Q: What does PET-OMAD-S (machine-learned potential) give for substitutional Hg on the Al site in chalcopyrite CuAlSe2 (1 out of 8)?
A: The energy of substitution is 1.72 eV.